gaseous GaHEt, name: ethylhydridogallium / binary-encounter-Bethe (BEB) theory on G0W0 levels//ωB97X-D3(BJ) (remark: not checked against measurements) / electron-impact ionisation rate coefficient for Maxwellian electrons at kT = 2 eV: 5.9e-16 m³/s / electron-impact ionisation rate coefficient for Maxwellian electrons at kT = 3 eV: 3.4e-15 m³/s / electron-impact ionisation rate coefficient for Maxwellian electrons at kT = 5 eV: 1.8e-14 m³/s / electron-impact ionisation rate coefficient for Maxwellian electrons at kT = 10 eV: 8e-14 m³/s
amorphous In2O3, O atom (bonded to 3 In; 2.85 Å from the defect) at interstitial H (charge -1; as a hydroxyl; nearest metals In at 2.7 Å, In at 2.8 Å, In at 2.9 Å, In at 3.2 Å and In at 3.7 Å) / LAK on r2SCAN geometries (remark: such values missed their lab check; a learned potential made the glass; metals trap two of the electrons, and in HSE06 such forms are almost never as stable as charge +1) / C_Q(¹⁷O): 4.20 MHz
HF-mediated splitting of the Zr–O bond in the ZrF$_{3}$-OSi(OH)$_{3}$ cluster model of zirconium silicate in aqueous media, 3 additional explicit waters, etchant concentration 1 mol/L, via initial coordination of the entering group to the metal / ωB97M-V/C-PCM//B3LYP-D4 (remark: this method missed its lab check; includes the metal's uptake of water; the metal may hold too few waters; forms with a further bridge, which can be much lower, were left out) / Gibbs free energy of the reactant complex relative to the separated reactants at 25 °C: -96.1 kJ/mol / relative Gibbs energy of TS1 (Zr-F bond forming and H transfer, 25 °C, separated reactants taken as zero): -71.6 kJ/mol / Gibbs energy change at 25 °C from the separated reactants to the first intermediate (bond uncleaved, metal bearing a new group other than water): -107.9 kJ/mol / relative Gibbs energy of TS2 (hydrogen transfer, 25 °C, separated reactants as zero): -106.3 kJ/mol / relative Gibbs energy ΔG of INT2 (bond uncleaved, incoming non-water group bound to the metal, 25 °C, separated reactants as zero): -108.1 kJ/mol / ΔG(TS3, Zr–O cleavage) vs. separated reactants at 25 °C: -91.0 kJ/mol
amorphous In-Ga-Zn-O (In:Ga:Zn = 3:1:1), O atom (bonded to 3 In and 1 Ga at 1.85 to 2.59 Å), non-defective cell, melt-quench realization 8 / LAK on r2SCAN geometries (remark: such values missed their lab check; a learned potential made the glass) / C_Q(¹⁷O): 2.96 MHz
α-Al$_{2}$O$_{3}$, fluorine–hafnium complex ($\mathrm{F_{O}}$–$\mathrm{Hf_{Al}}$), energetically preferred configuration in each charge state / r2SCAN (remark: its two charges lie on unlike sites or axes; not checked against measurements) / charge-state transition level (0/−) referenced to the VBM: 5.80 eV / dε(0/-1)/dP, referenced to the VBM: -18 meV/GPa / pressure dependence of the (0/-1) level depth below E$_{C}$, d(E$_{C}$ − E$_{T}$)/dP: 68 meV/GPa
W diffusion along the Σ7 (21-30)[0001] symmetric tilt grain boundary in hcp Ru / RPBE (remark: the same calculation in r2SCAN missed its lab check) / total activation energy for diffusion along [0001]: 2.51 eV / total activation energy for diffusion along [4-510]: 3.48 eV
Al3Ir (space group P63/mmc), free-standing 0.43 nm thick (11-20) film, 2 atomic layers / RPBE on rescaled r2SCAN geometries (remark: this method missed its lab check on elements' work functions) / work function Φ: 4.47 eV
MoO$_{3}$(010) (α phase, bare surface), ligand transfer O* + SOBr2 → O-SOBr* + Br*, which hands Br to a top Mo atom (originally bonded to 6 O), 1.29 nm² surface cell / r2SCAN+rVV10 (remark: the slab may be too thin) / Bader charge of the reacting Mo atom in the activated complex: 2.71 e / Bader charge of the reacting O atom in the activated complex: -0.93 e / Bader charge of the reacting S atom in the activated complex: 1.90 e / Bader charge of the reacting Br atom in the activated complex: -0.39 e
zinc-blende GaAs (space group F-43m), Ga on As's site next to Zn on Ga's site, charge 0, spin 1/2, about Cs symmetry, nucleus: Ga with 1 Ga at 2.40 Å and 3 As at 2.44 to 2.49 Å, 2.4 Å from the atom with the most spin / DD-PBE0 on HSE06 geometries (remark: probably depends on the cell's size) / spin-up minus spin-down electron count in the atom's Voronoi cell: 0.000 electrons
ZnTe (F-43m) with Li on 1.56% of the Zn sites (2.8×10²⁰ cm⁻³), periodic array of neutral dopants, at the undoped r2SCAN+rVV10 lattice, no spin-orbit coupling / LAK on r2SCAN geometries (remark: not checked against measurements) / Fermi level depth below the valence band maximum (undoped host, rigid-band approximation, same hole concentration): 0.102 eV / density of states at E$_{F}$ with the host bands unperturbed and E$_{F}$ shifted to give the same hole concentration: 4.2e+21 per eV per cm³
MgO (space group Fm-3m), Li on Mg's site next to Li on Mg's site, in its lowest form at each charge / DD-r2SCAN (remark: not checked against measurements) / relaxation volume of the defect with charge -1, electron chemical potential at the VBM: 1.0 Å³ / relaxation volume in charge state -1 with the Fermi level at the conduction band minimum: -9.3 Å³
H_i in a-In-Sb-O (In:Sb = 5:1) / HSE06 (relaxed in HSE06) (remark: a learned potential made the glass; not checked against measurements) / σ of the lowest one-hop proton barrier to another O over sites, charge +1: 0.19 eV